{"formula": "cubic NpS (neptunium monosulfide)", "sg": "Fm-3m, #225", "xc": "DFT-PBEsol", "electronic DOS in a window of about ±0.2 eV centered on the Fermi energy [states/eV per atom]": 3.019, "average vF [10⁵ m/s]": 1.137, "spin polarisation in the vicinity of the Fermi level [%]": 78.78, "shear modulus (VRH average) [GPa]": 54.47, "Young's modulus E in the Hill approximation [GPa]": 139.4, "C11 [GPa]": 305.9}
{"formula": "TiRuNi3Al3", "sg": "Amm2", "xc": "DFT-HSE06", "remark": "doubtful: it includes the strain energy of another functional's geometry", "formation enthalpy [eV/atom]": -0.74}
{"formula": "trigonal Ag2 P2 Sn1", "sg": "P-3m1, #164", "xc": "AM05", "remark": "doubtful: it includes the strain energy of another functional's geometry", "formation enthalpy [eV/atom]": 0.12}
{"formula": "trigonal Cd3 Hg1 S1 Se3", "sg": "P3m1, #156", "xc": "Stillinger-Weber (force field)", "lowest zone-center optical phonon frequency (negative if imaginary) [cm^-1]": 43.62}
{"formula": "VMnFeGa", "sg": "P4222", "xc": "DFT-r2SCAN", "remark": "doubtful: the cell isn't fully relaxed", "cell volume per atom [Å³/atom]": 12.8}
{"formula": "monoclinic Ge1 Sb1 Te3", "sg": "P21/m, #11", "xc": "r2SCAN+rVV10", "remark": "doubtful", "electronic DOS in a window of about ±0.2 eV centered on the Fermi energy [states/eV per atom]": 0.534}
{"formula": "rhombohedral Cu2 Pd1 Zn2", "sg": "R-3m, #166", "xc": "r2SCAN+D3(BJ)", "formation enthalpy [eV/atom]": -0.25}
{"formula": "tetragonal TiTe3 (titanium tritelluride)", "sg": "P4/mmm, #123", "case": "under biaxial strain of -2% in the (110) plane", "xc": "DFT-r2SCAN", "cell volume per atom [Å³/atom]": 28.0}
{"formula": "tetragonal Cr1 Ir6 Nb1", "sg": "P4/mmm, #123", "xc": "SevenNet-l3i5 (machine-learned potential)", "bulk modulus [GPa]": 315}
{"formula": "hexagonal In1 Sr2", "sg": "P-62m, #189", "xc": "DFT-HSE06", "calculated bandgap energy [eV]": 0.00}
{"formula": "In5GaP6", "sg": "C2/m", "xc": "DFT-r2SCAN", "electronic DOS in a window of about ±0.4 eV centered on the Fermi energy [states/eV per atom]": 0.313}
{"formula": "Sc2Zn5In", "sg": "Amm2", "xc": "MACE-MPA-0 (machine-learned potential)", "lowest zone-center optical phonon frequency (negative if imaginary) [cm^-1]": 51.01}